First-principles data

crystal  method  Mo–Br distance in the transition state, breaking bond [Å]  abs(ν_imag) at the TS, rigid slab [cm-1]  net adsorbate charge at the transition state from Bader analysis [e]  E_ZPE(TS) − E_ZPE(IS) [eV]
the reaction MoOBr3* → MoOBr2* + Br* on Mo(111)  rev-vdW-DF2  3.11  47  -1.84  0.00